[PBEsol] Zr₂HfTiO₈ (Immm, no. 71), +0.8% biaxial strain in the (001) plane: longest distance from Zr to its first shell of neighbours = 2.104 Å, strain normal to the (001) plane = -0.284 %
[PBEsol] Hf2ZrTiO8 (C222), +2.4% biaxial strain in the (001) plane: longest distance from Zr to its first shell of neighbours = 2.114 Å, strain normal to the (001) plane = -2.933 %
[PBEsol] ordered Zr₀.₅Ti₀.₅Si₂ (Amm2, no. 38): longest distance from Zr to its first shell of neighbours = 2.991 Å
[PBEsol] ZrTi7N8 (C2/m), -0.5% biaxial strain in the (001) plane: longest distance from Zr to its first shell of neighbours = 2.184 Å, strain normal to the (001) plane = 0.365 %
[PBEsol] ordered Zr₀.₂₅Ti₀.₇₅O₂ (C222, no. 21), -3% uniaxial strain along [001]: longest distance from Zr to its first shell of neighbours = 2.118 Å, mean transverse strain = 1.321 %
[PBEsol] HfZr7N8 (C2/m), -0.75% biaxial strain in the (001) plane: longest distance from Zr to its first shell of neighbours = 2.294 Å, strain normal to the (001) plane = 0.661 %
[r2SCAN] ZrTi₃Si₃Ge (Pm, no. 6), +1.2% biaxial strain in the (001) plane: longest distance from Zr to its first shell of neighbours = 2.941 Å, strain normal to the (001) plane = -0.995 %
[PBEsol] zirconia (Pbcn, no. 60): longest distance from Zr to its first shell of neighbours = 2.175 Å